DFT results

## tetragonal BaNb7O9 (P4/mmm), at 300 K
DFT (r2SCAN) results
frequency ω at which the normalized cumulative κL reaches 50%: 132 cm⁻¹
frequency ω at which the normalized cumulative κL reaches 90%: 302 cm⁻¹

## monoclinic BaLaGaS4 (P21/m), p-type carriers
HSE06 + SOC results
Seebeck coefficient S at T = 600 K and doping concentration 1e+18 cm⁻³: 616 μV K⁻¹
Seebeck coefficient S at T = 600 K and doping concentration 1e+19 cm⁻³: 418 μV K⁻¹
Seebeck coefficient S at T = 600 K and doping concentration 1e+20 cm⁻³: 225 μV K⁻¹
Seebeck coefficient S at T = 600 K and doping concentration 1e+21 cm⁻³: 61 μV K⁻¹

## monoclinic Ba2Sn3O8 (C2/m), at 600 K
DFT (r2SCAN) results
frequency at which the normalised accumulated lattice thermal conductivity for 100 nm crystallites reaches 50%: 59 cm⁻¹
frequency at which the normalised accumulated lattice thermal conductivity for 100 nm crystallites reaches 90%: 204 cm⁻¹

## hexagonal MnRhP (P-62m)
DFT (r2SCAN) results
volume per atom: 13.4 Å³/atom